First-principles data

With HSE06 (relaxed in HSE06), we obtain for V_O + 2H defect complex in low-density amorphous InGaZnO4 (4.75 g cm⁻³) (remark: a learned potential made the glass; not checked against measurements) a standard deviation over sites of the lowest single-hop barrier (charge 0, H moves among the metals) of 0.25 eV.